Calculated properties

Compound, Symmetry, Theory, Remark, Formation energy [eV per atom]
Zr2MnIr2NiAl2, P-4m2, BLYP, doubtful: it includes the strain energy of another functional's geometry, -0.72